Pd2RhSb (P4/mmm) was studied in r2SCAN meta-GGA, where its mean atomic volume equals 16 Å^3/atom.
Within r2SCAN meta-GGA, FePt8Zn2 (C2/m) is found to have a mean atomic volume of 15 Å^3/atom.
Ca3Pt4Si2 (C2/m) was studied in r2SCAN meta-GGA, where its mean atomic volume equals 20 Å^3/atom.
Cs3K2InCl6 (C2/m) was studied in r²SCAN+rVV10, where its mean atomic volume equals 36 Å^3/atom.
NaZrBr4 (P2/m) was studied in r²SCAN+rVV10, where its mean atomic volume equals 29 Å^3/atom.
Within r²SCAN+rVV10, LiHgSBr (Pmma) is found to have a mean atomic volume of 25 Å^3/atom.
Within r2SCAN meta-GGA, ZrPd6In5 (Immm) is found to have a mean atomic volume of 18 Å^3/atom.
RbLaNb6Cl18 (R3) was studied in r²SCAN+rVV10, where its mean atomic volume equals 25 Å^3/atom.
RbKBi2S4 (C2) was studied in r²SCAN+rVV10, where its mean atomic volume equals 31 Å^3/atom.
Within r2SCAN meta-GGA, HfNiCuAl (P-6m2) is found to have a mean atomic volume of 15 Å^3/atom.
TiFe6Ga6 (Immm) was studied in r2SCAN meta-GGA, where its mean atomic volume equals 14 Å^3/atom.
KAu2O4 (I41/a) was studied in r2SCAN meta-GGA, where its mean atomic volume equals 15 Å^3/atom.
Ag3IrBr2Cl6 (C2/m) was studied in r²SCAN+rVV10, where its mean atomic volume equals 23 Å^3/atom.
Within r2SCAN meta-GGA, La2Pd3ZnAl4 (P-4m2) is found to have a mean atomic volume of 20 Å^3/atom.
Within r²SCAN+U, PbRhPuO6 (P-31c) is found to have a mean atomic volume of 15 Å^3/atom.
Within r2SCAN meta-GGA, PdSnTe (Pbca) is found to have a mean atomic volume of 24 Å^3/atom.